Nb2O5–Al2O3–TeO2 glass (19.9 mol% Nb2O5, 4.3 mol% Al2O3, 75.8 mol% TeO2) / DFT (r2SCAN) (remark: a learned potential made the glass) / static dielectric constant ε0 22.4
amorphous Zr55La28Hf17 oxide / r²SCAN with HSE06's shift (remark: a learned potential made the glass) / calculated Tauc gap 5.20 eV / optical constant n at 633 nm 2.126
amorphous In57Zn35W8 oxide / DFT (r2SCAN) (remark: a learned potential made the glass) / static dielectric constant ε0 17.1
SiO2–Al2O3–ZrO2 glass (69.4 mol% SiO2, 17.6 mol% Al2O3, 12.9 mol% ZrO2) / r²SCAN with HSE06's shift (remark: a learned potential made the glass) / calculated Tauc gap 5.56 eV / optical constant n at 633 nm 1.587